DFT results

compound; space group; case; method; result
tetragonal PbHg₂S₂I₂; P4/mbm, No. 127; -; r2SCAN+rVV10; "mean Pb Bader volume 26.3 Å^3; mean Hg Bader volume 24.0 Å^3; mean S Bader volume 25.8 Å^3; mean I Bader volume 43.1 Å^3"
orthorhombic Ni₃Pd₂Ga₈; Cmmm, No. 65; -; r2SCAN; "ħω_p 5.77 eV; root-mean-square Fermi velocity 7.17 ×10⁵ m/s; ρ_0 × λ 11.6 ×10⁻¹⁶ Ω m²; smallest principal plasma frequency 5.33 eV; ω_p,max 6.08 eV; resistivity–mean free path product along the best axis 10.0 ×10⁻¹⁶ Ω m²"
hexagonal CrIr₃; P6₃/mmc, No. 194; Ir-193 Mossbauer data; r2SCAN; isomer shift (IS) at the Ir site relative to Ir metal 0.64 mm/s
orthorhombic PuNiC₂; Amm2, No. 38; -; r2SCAN; Pu-projected spin moment magnitude from a calculation with spin-orbit coupling 4.44 μB
triclinic LaAu₈Al₂; P1̄, No. 2; -; r2SCAN; density of states at the Fermi energy including spin-orbit interaction 0.31 per eV per atom
cubic Ba₂YCrO₆; Fm3̄m, No. 225; -; r2SCAN+U; "electron occupation of the 2p subshell per oxygen atom 5.0; occupied O 2p band center relative to the valence band maximum -2.23 eV"
C26H24CuF2N4O8; P-1; -; r2SCAN+rVV10 shifted to the HSE06 gap; "lowest photon energy with direct absorption coefficient α_dir ≥ 1 μm⁻¹ 4.26 eV; calculated offset of the absorption onset above the band gap 0.38 eV; lowest photon energy with direct absorption coefficient α_dir ≥ 10 μm⁻¹ 5.37 eV; direct absorption coefficient at 589 nm 0.00 per μm; ideal PCE at 0.5 μm absorber thickness (direct transitions only) 0.0 %"
monoclinic C₁₀H₈Br₂Fe; P2₁, No. 4; -; r2SCAN+rVV10 shifted to the HSE06 gap; "RI at 589 nm (vibration direction 41° from a) 1.76; refractive index n_b at 589 nm 1.89; n (λ = 589 nm, E at 33° to c) 1.90"
tetragonal CoAsO₄; I4₁md, No. 109; -; r2SCAN+U shifted to the HSE06 gap; "lowest photon energy with direct absorption coefficient α_dir ≥ 1 μm⁻¹ 3.69 eV; calculated offset of the absorption onset above the band gap 0.43 eV; lowest photon energy with direct absorption coefficient α_dir ≥ 10 μm⁻¹ 4.02 eV; direct absorption coefficient at 589 nm 0.00 per μm; ideal PCE at 0.5 μm absorber thickness (direct transitions only) 0.6 %"
Ba2Ir5B4; Fmmm; -; r2SCAN; "ε_2^inter(0.5 eV) 26; ε_2^inter(0.75 eV) 17; ε_2^inter(1 eV) 17; ε_2^inter(1.25 eV) 18; ε_2^inter(1.5 eV) 20; ε_2^inter(2 eV) 18"
orthorhombic Sr₂Rh₂ZnGa; Ibam, No. 72; -; r2SCAN; "electron occupation of the 4d subshell per rhodium atom 8.8; mean energy of the filled rhodium 4d states measured from the Fermi level -1.96 eV; electron occupation of the 3d subshell per zinc atom 10; mean energy of the filled zinc 3d states measured from the Fermi level -7.15 eV; electron occupation of the 4s subshell per gallium atom 1.4; mean energy of the filled gallium 4s states measured from the Fermi level -6.58 eV"
orthorhombic LiCd₂CrF₈; Cmmm, No. 65; -; r2SCAN+U; Cr magnetic moment 2.42 μB